First-principles data

In₄TiGe₃O₁₄ (P2₁, monoclinic) by DFT (r2SCAN) → ΔHf -2.02 eV/atom